Simulation summary

## Mn₂HfWO₈ in Cmmm
PBEsol+U results
remark: not the ground state
maximum site-projected spin moment: 3.795 μB

## wolframite-type FeWO₄(001) surface, 4.9 Å thin film
r2SCAN meta-GGA results
maximum site-projected spin moment: 3.360 μB

## alpha-Gd₂S₃(001) surface, 7.5 Å thin film
DFT (PBEsol) results
maximum site-projected spin moment: 6.922 μB

## NaMnSi₂O₆ pyroxene(001) surface, 10.4 Å thin film
r2SCAN+rVV10 results
maximum site-projected spin moment: 3.500 μB

## GdTe₂(100) surface in P4/nmm, 8.8 Å thin film
r2SCAN meta-GGA results
maximum site-projected spin moment: 6.795 μB

## NiVO4 in C2/c
BLYP results
maximum site-projected spin moment: 0.744 μB

## perovskite InCrO₃(100) surface, 8.0 Å thin film
HISS results
remark: not the ground state
maximum site-projected spin moment: 2.598 μB

## CdMn₂Br₆ in C2/m, free-standing 2D crystal, 2-layer-thick film
rev-vdW-DF2 results
maximum site-projected spin moment: 4.405 μB

## RbMnCl₂Br in I4/mcm
TASK results
maximum site-projected spin moment: 4.606 μB

## Cs3SO4F in P-43m, Se substituting for F, 1 in 4
mBEEF results
remark: doubtful: differences from other cells or methods may come from unequal k-meshes, smearings or other settings
maximum site-projected spin moment: 0.524 μB

## H2MnOCl2 in Pnma, (100) surface, 13.3 Å film
HSE12 results
maximum site-projected spin moment: 4.613 μB

## La₃Ti₂N₆, (101) thin film, slab thickness of about 8 Å, indexed in the ordered cell, Ti atoms nearest the surface replaced with Cr
DFT (PBEsol) results
maximum site-projected spin moment: 0.714 μB